aluminium nitride (AlN), O_N-S_N complex, charge 0, atom: Al with 1 O at 1.88 Å, 2 N at 1.93 to 1.94 Å, 1 S at 2.37 Å and 1 Al at 2.54 Å, 1.9 Å from the defect by r2SCAN ΔSCF (remark: such values missed their lab check, which had only other elements) => Al 2p BE shift vs. pristine crystal -0.70 eV, initial-state contribution to the Al 2p core-level shift relative to the perfect crystal -0.30 eV, final-state relaxation contribution to the Al 2p BE shift from the perfect-lattice value -0.40 eV
sapphire (aluminum(III) oxide), P_Al defect, charge +2, atom: Al with 6 O at 1.81 to 2.24 Å, 3.6 Å from the defect by HSE06 ΔSCF on r2SCAN geometries (remark: such values missed their lab check, which had only other elements) => Al 2p BE shift vs. pristine crystal 0.84 eV